Q: What does r2SCAN+rVV10 with HSE06 band edges give for Sn on As's site in Ba2AsSe3Br (Pnma) (in the growth that favours it most)?
A: The formation energy with the Fermi level at midgap is 0.68 eV.

Task: estimate the HSE result for the (100) facet of MgZn3F8 (magnesium zinc fluoride) (Cm) (F termination above Zn and F, from the bulk band edges).
Answer: valence band maximum below the vacuum level 9.68 eV

Q: What does r2SCAN with HSE06 band edges give for F on O's site in delafossite AgScO2 (R-3m) (in equilibrium with the phases into which the crystal would decompose)?
A: The E_form at the VBM (q = +1) is -0.24 eV and the E_form at the VBM (q = -1) is 5.67 eV.

Q: What does r2SCAN with HSE06 band edges give for Ge vacancy in Dy3CuGeSe7 (P63) (remark: further charges may be stable; 4f levels left out)?
A: The ε(2+/+) − E_v is 0.65 eV, the E_c − ε(2+/+) is 1.39 eV, the ε(2-/4-) − E_v is 1.38 eV and the E_c − ε(2-/4-) is 0.66 eV.